Within RPBE on r2SCAN geometries, interstitial F at the I1 stacking fault on (0001) in Ru in P63/mmc (remark: not checked against measurements) is found to have a defect–fault interaction energy at the energetically preferred fault site, negative if attractive of -1.282 eV.